First-principles data

## KFeO6Cl (P312), under 5 GPa
PBEsol+SOC results
magnetic moment per atom: 0.2 μ_B/atom